First-principles data

Task: estimate the DFT (r2SCAN) result for Mg3N4SnSr [Cm].
Answer: a 12.08 Å, b-axis length 3.454 Å, cell length c 8.524 Å, theoretical density 4.383 g/cm^3, average distance from each atom to its closest neighbor 2.122 Å and lattice parameter β (conventional cell) 134.4 °

Task: estimate the vdW-DF-cx result for Ti2TaCu6 [P6/mmm] (at 1.5 GPa).
Answer: average DOS within approximately ±0.2 eV of the Fermi level 0.495 states/eV per atom

Task: estimate the DFT (PBEsol) result for AuInS2 [Pna2_1].
Answer: energy at which optical absorption first reaches 10 per micrometre 2.126 eV, power reflection coefficient at 589 nm 35.40 %, index of refraction at 589 nm 3.890, index of refraction at 193 nm 1.836 and extinction coefficient κ (λ = 193 nm) 1.974

Task: estimate the SevenNet-0 (machine-learned potential) result for Al2LaPt [Cmcm].
Answer: bulk modulus 69 GPa

Q: What does WC give for AlGe4La2Li3 [P-4m2]?
A: The computed band gap is 0.00 eV.

Q: What does DFT (PBEsol) give for AsBi2Ru6SbTi4 [Cm]?
A: The computed lowest direct band-gap energy E_dir is 0.404 eV.

Q: What does DFT-LDA give for chalcopyrite As2CdGe [I-42d]?
A: The volume is 24.2 Å³/atom.

Task: estimate the PET-OMat-S (machine-learned potential) result for Sr2La2CoW2O12 [R-3m].
Answer: volume 13.2 Å³/atom